With rev-vdW-DF2, we obtain for Mo(N(CH3)2) adsorbed on Mo/Si-terminated tetragonal MoSi2(110) (remark: this method missed its lab check) a formation energy (against Mo(s), CH4(g), NH3(g) and H2(g)) of 2.36 eV.
Calculations on chlorine incorporated in place of oxygen in an amorphous oxide of In, Ga and Zn in the atomic ratio 1:2:1 (at an O site originally bonded to Zn at 1.93 Å, Zn at 1.94 Å, Zn at 2.01 Å, Ga at 2.02 Å, Fermi level at the conduction band minimum, against ½Cl2 and ½O2) with r²SCAN (remark: a learned potential made the glass; not checked against measurements; one site in one model; in a larger cell the conduction band may take its electrons) yield a formation energy (charge -1) of 3.06 eV.